[PET-MAD-S 1.6 (machine-learned potential)] Cd₅S₂Se₂Te in I4mm: VRH shear modulus G = 26.32 GPa, E_VRH = 68.48 GPa, elastic tensor component C11 = 101.8 GPa, elastic tensor component C12 = 42.59 GPa, elastic tensor component C13 = 41.67 GPa, elastic tensor component C33 = 69.51 GPa
[PBE+D3(BJ)] Mg₂AsI in R3m: VRH shear modulus G = 9.91 GPa, E_VRH = 26.44 GPa, elastic tensor component C11 = 59.47 GPa, elastic tensor component C12 = 33.47 GPa, elastic tensor component C13 = 10.22 GPa
[SevenNet-l3i5 (machine-learned potential)] PdNiSi2 in P21/m: VRH shear modulus G = 33.77 GPa, E_VRH = 94.50 GPa
[LDA] BaLaZr₂O₆ in Fm3̄m: VRH shear modulus G = 58.28 GPa, E_VRH = 158.0 GPa, elastic tensor component C11 = 357.7 GPa, elastic tensor component C12 = 93.91 GPa, elastic tensor component C44 = 31.30 GPa, Voigt-Reuss-Hill Poisson ratio ν_VRH = 0.355
[MACE-MPA-0+D3(BJ) (machine-learned potential)] YLuO3 in P21/m: VRH shear modulus G = 52.41 GPa, E_VRH = 141.7 GPa, Voigt-Reuss-Hill Poisson ratio ν_VRH = 0.352, aggregate compressional wave velocity V_P = 5.369 km s⁻¹, transverse sound velocity v_t of the polycrystalline aggregate = 2.566 km s⁻¹, θ_D from the mean sound velocity = 365.3 K
[MACE-MPA-0 (machine-learned potential)] In₄BP₄As in Imm2: VRH shear modulus G = 23.07 GPa, E_VRH = 62.61 GPa, Voigt-Reuss-Hill Poisson ratio ν_VRH = 0.357, H_V (empirical estimate) = 3.484 GPa, aggregate compressional wave velocity V_P = 4.711 km s⁻¹, transverse sound velocity v_t of the polycrystalline aggregate = 2.224 km s⁻¹
[SevenNet-l3i5 (machine-learned potential)] Mg2TiSiO6 in Cm: VRH shear modulus G = 50.50 GPa, E_VRH = 127.8 GPa, Voigt-Reuss-Hill Poisson ratio ν_VRH = 0.265, aggregate compressional wave velocity V_P = 6.977 km s⁻¹, transverse sound velocity v_t of the polycrystalline aggregate = 3.943 km s⁻¹, θ_D from the mean sound velocity = 582.3 K
[PBE] Hg6Se5Te in P3m1: VRH shear modulus G = 12.95 GPa, E_VRH = 35.09 GPa, elastic tensor component C11 = 58.45 GPa, elastic tensor component C12 = 34.97 GPa, elastic tensor component C13 = 26.64 GPa, elastic tensor component C33 = 69.49 GPa